DFT results

DFT-r2SCAN gives BiPd$_8$Mg$_6$As (No. 10) a formation energy per atom of -0.61 eV per atom.